DFT results

[CCSD(T)//ωB97X-D3(BJ)] dissociative electron attachment to gas-phase NbF2Cl2 yielding NbF2Cl⁻ + Cl (remark: not checked against measurements; a ground state's spin is unsure): thermochemical threshold energy at 0 K = 2.76 eV
[transition-state theory on rev-vdW-DF2//r²SCAN+rVV10] a-SiO2 slab with 4.1 surface OH per nm², reaction [C2H3O2]* + Hf(MeCp)2Me2 → Me* + [C2H3O2]Hf(MeCp)2Me (Hf(MeCp)2Me2 = dimethylbis(methylcyclopentadienyl)hafnium) at a full inhibitor layer of acetic acid (bound by AcOH + OH* → C2H3O2* + H2O; 3.4 per nm²), 1.45 nm² cell, gas at 10 Pa (remark: not checked against measurements; an unconfirmed saddle; one patch of a glass that a learned potential made; the slab has a lower form; with estimated vibrations): Arrhenius activation energy of the reaction from the adsorbed state (250 °C) = 1.39 eV, log10 of the rate constant of the reaction from the adsorbed state in s⁻¹ (250 °C) = -1.0, log10 of the reverse rate constant in s⁻¹ (250 °C) = -6.6, log10 of the reaction probability per collision (250 °C) = -12.8
[r²SCAN-D4//ωB97X-D3(BJ)] gas-phase dissociative electron attachment e⁻ + SnEt2Cl → SnEt2 + Cl⁻ (remark: not checked against measurements): thermochemical threshold energy at 0 K = -0.29 eV
[r²SCAN+rVV10] amorphous MgAl2O4 network, reaction Mg-O + H2O → Mg-OH + H-O of one molecule with one Mg-O bond, mean over 3 typical bonds (remark: this method missed its lab check on reaction energies; a learned potential made the glass; the search is unsure in glasses with a metal; at some sites the attacked bond doesn't fully break): reaction energy (from the free gas and the empty glass, negative if favourable) = 0.53 eV
[optB88-vdW//rev-vdW-DF2] an adlayer of CH3 on Al-terminated γ-TiAl(110), 1.37 nm² cell (remark: not checked against measurements; the surface itself rearranges; at best metastable in rev-vdW-DF2; lies above a mixture of thinner and denser layers in rev-vdW-DF2; may be far too high, as forms that rebuild the surface were set aside): mean adsorption energy per adsorbate (negative if bound) (13.9 per nm²) = -1.43 eV
[transition-state theory on PBEsol] a single Cu adatom on Ru(0001) with Sn in a quarter of its top layer (remark: not checked against measurements; the added element's arrangement is assumed): rate per path of hopping in the easiest direction (25 °C) = 150 s⁻¹, rate per path of hopping in the easiest direction (100 °C) = 17000 s⁻¹, rate per path of hopping in the easiest direction (250 °C) = 3.5e+06 s⁻¹, rate per path of hopping in the easiest direction (400 °C) = 6.8e+07 s⁻¹
[r2SCAN] amorphous In-Ga-Zn oxide (In:Ga:Zn = 10:1:1), O atom (bonded to 4 In; to 3 In without the defect; 3.68 Å from the defect) at interstitial H (charge +1; as a hydroxyl; nearest metals In at 2.7 Å, In at 2.7 Å, In at 2.8 Å, In at 2.8 Å and In at 2.9 Å) (remark: such values missed their lab check; a learned potential made the glass): quadrupole coupling C_Q of ¹⁷O = 1.51 MHz, field-gradient asymmetry η = 0.86
[r²SCAN-D4//ωB97X-D3(BJ)] association complex formed by MoO2Br2 and Al(CH3)3 in the gas phase before they exchange ligands to yield MoO2(CH3)Br and Al(CH3)2Br, singlet (remark: not checked against measurements): enthalpy at 298 K relative to the separated reactants = -50.7 kJ/mol
[transition-state theory on PBE0-D3(BJ)] gas-phase reaction Ge(iBu)Cl3 → GeHCl3 + Me2C=CH2 (remark: not checked against measurements): log10 of the high-pressure rate constant in s⁻¹ (200 °C) = -19.7, log10 of the high-pressure rate constant in s⁻¹ (300 °C) = -14.0, log10 of the high-pressure rate constant in s⁻¹ (400 °C) = -9.9
[transition-state theory on optB88-vdW//r²SCAN+rVV10] pristine Pt(111), reaction Mo(NMe2)4 → C8H23MoN4* + H* (by C-H scission; Mo(NMe2)4 = tetrakis(dimethylamido)molybdenum), 1.07 nm² cell, gas at 10 Pa (remark: r2SCAN+rVV10 missed its lab check on sticking probabilities; with estimated vibrations): Arrhenius activation energy of the reaction from the adsorbed state (250 °C) = 0.71 eV, log10 of the rate constant of the reaction from the adsorbed state in s⁻¹ (250 °C) = 7.2, log10 of the reverse rate constant in s⁻¹ (250 °C) = 6.0
[ωB97M-V/C-PCM//B3LYP-D4] aqueous-phase reaction of F⁻ with Si(SiH3)2(OH)-SiH3 (Si cluster model) that breaks the Si-Si bond, 6 further explicit waters, etchant at 1 mol/L, an alternative to the lowest path found, associative path (remark: this method missed its lab check): Gibbs energy barrier at 25 °C (largest rise from the reactants or any minimum reached first) = 63.2 kJ/mol
[transition-state theory on optB88-vdW//r²SCAN+rVV10] amorphous Al2O3 with 7.2 OH per nm², reaction O-H* + MoCl5 → O-MoCl4* + HCl at a full inhibitor layer of 1,2,4-triazole (bound by triazole + OH* → C2H2N3* + H2O; 2.7 per nm²), less one molecule per cell,, 1.11 nm² cell, gas at 10 Pa (remark: not checked against measurements; one patch of a glass that a learned potential made; the slab has a lower form; with estimated vibrations): log10 of the net rate per site in s⁻¹, ignoring competing reactions (250 °C) = 4.1, log10 of the net rate per site in s⁻¹, ignoring competing reactions (400 °C) = 4.1, log10 of the net rate per site in s⁻¹, ignoring competing reactions (550 °C) = 4.0
[LDA] Pca2₁ ZrO2 with 6.25% Al on cation sites, compensated by vacancies on 1.56% of O sites, clamped to the polar phase's (111) plane at -1% biaxial strain, in its own lowest orientation, one quasi-random Zr30Al2O63 cell (remark: not checked against measurements; the best-oriented polar phase is strongly distorted): calculated band gap (counting any defect levels) = 3.6 eV
[r²SCAN+rVV10] Pca2₁ Hf0.5Zr0.5O2 with 6.25% Dy on cation sites, compensated by vacancies on 1.56% of O sites, stress-free, one quasi-random Hf15Zr15Dy2O63 cell: mean Bader charge of Dy = 2.19 e, mean Bader charge of Hf = 2.73 e, mean Bader charge of Zr = 2.69 e, mean Bader charge of O = -1.36 e
[ωB97M-V/SMD//B3LYP-D4] reaction WO2(OH)-OWO2OH + CH3COOH (aq, W-O cleavage, WO3 cluster model), 3 further explicit waters, etchant at 1 mol/L, a path on which the metal first binds the new group (remark: this method missed its lab check; no saddle was found, so a constrained structure stands in for it; includes the metal's uptake of water; the metal may hold too few waters; forms with a further bridge, which can be much lower, were left out): Gibbs energy of the third transition state relative to the separated reactants (W-O breaks, 25 °C) = 19.5 kJ/mol
[B2GP-PLYP-D3(BJ)//ωB97X-D3(BJ)] gas-phase dissociative ionization e⁻ + Zn(OMe)2 → Zn(OMe)⁺ + OCH3 + 2 e⁻ (remark: not checked against measurements): thermochemical threshold energy at 0 K = 11.90 eV
[ωB97M(2)//PBE0-D3(BJ)] gas-phase reaction SiH3(NiPr2) + NH3 → SiH3(NH2) + HNiPr2 (remark: not checked against measurements; the barrier from the reactants' complex may be much higher): activation enthalpy at 298 K (one step, from separated reactants) = 120.0 kJ/mol
[r²SCAN on r²SCAN+rVV10 geometries] bare Mo(110), surface Mo atom (bonded to 10 Mo, and to W and Cl of the adsorbate; level with the adsorbate-free surface's top heavy atom; one of 3 alike) beside the adsorbed product of the step WCl4* → WCl3* + Cl* (earlier: WCl5 dissociates at its bond to Cl), coverage 0.89 per nm² (remark: the product may have lower forms): Bader charge of Mo (ground state) = 0.17 e, Bader charge of Mo (with the core hole, counting its charge) = -0.30 e, range of the initial-state Mo 3d5/2 shifts over the like atoms (highest less lowest) = 0.22 eV
[transition-state theory on rev-vdW-DF2//r²SCAN+rVV10] pristine Co(0001), reaction AlMe3 → AlMe2* + Me* (AlMe3 = trimethylaluminium), 0.84 nm² cell, gas at 10 Pa (remark: this method missed its lab check on sticking probabilities; a lower, reacted state exists; no saddle was found; the adsorbed molecule has a nearly broken bond; the product can fall back, so it assumes a further step that takes 1 s): log10 of the net rate per site in s⁻¹, ignoring competing reactions (150 °C) = 4.5, log10 of the net rate per site in s⁻¹, ignoring competing reactions (250 °C) = 2.2, log10 of the net rate per site in s⁻¹, ignoring competing reactions (350 °C) = -0.3, log10 of the net rate per site in s⁻¹, ignoring competing reactions (450 °C) = -2.1
[HSE06 on r²SCAN+rVV10 geometries] Gd-substituted wurtzite AlN (16.7% cation-site substitution), (0001) film at 0% biaxial strain, one quasi-random Al40Gd8N48 cell, uniform polarization reversal through the layered hexagonal structure (remark: not checked against measurements): switching barrier = 424.9 meV per formula unit
[r²SCAN + dilute-defect thermodynamics] Cu3Al (Pmmn), 0.2 at.% excess Cu, with the a axis shorter than b (remark: this method missed its lab check on diffusion in compounds; a lower path may exist): effective activation energy at 300 °C of diffusion by the Al antisite-vacancy pair, formation plus migration (along b) = 2.62 eV, effective activation energy at 300 °C of diffusion by the divacancy, formation plus migration (along b) = 3.18 eV
[r2SCAN] amorphous In-Ga-Zn oxide (In:Ga:Zn = 2:1:3), O atom (bonded to 2 Ga and 2 Zn; to 1 Ga and 2 Zn without the defect; 2.65 Å from the defect) at interstitial H (charge -1; as H on metal; nearest metals Ga at 1.6 Å, Ga at 2.0 Å, Zn at 2.6 Å, Zn at 3.1 Å and In at 3.3 Å) (remark: not checked against measurements; a learned potential made the glass; usually not the lowest form at this charge; without the cell's charged background, about 0.2 eV higher per unit of positive charge; with the core hole its sign may differ): initial-state O 1s binding-energy shift (relative to its element's mean in the defect-free film) = -0.36 eV, initial-state O 1s binding-energy shift (relative to the same atom without the defect) = 0.19 eV
[r²SCAN with semicore states] a-InGaZnO (In:Ga:Zn = 1:2:1), Zn atom (bonded to 4 O at 1.96 to 2.10 Å), defect-free, quenched sample 4 (remark: such values missed their lab check; a learned potential made the glass): quadrupole coupling C_Q of ⁶⁷Zn = 24.4 MHz
[a collision-limit estimate on PBE0-D3(BJ)] gas-phase reaction PCl2(NMe2) → PCl2 + NMe2 (remark: not checked against measurements): log10 of an upper bound on the high-pressure rate constant in s⁻¹ (200 °C) = -12.5, log10 of an upper bound on the high-pressure rate constant in s⁻¹ (300 °C) = -7.0, log10 of an upper bound on the high-pressure rate constant in s⁻¹ (400 °C) = -3.1